Simulation summary

r2SCAN gives ordered MgTe₀.₇₅Se₀.₂₅ (space group Pmn2₁) a density ρ of 3.65 g cm⁻³, a decomposition energy ΔEd (compound minus competing phases) of 7 meV/atom and a cohesive energy of 3.18 eV per atom.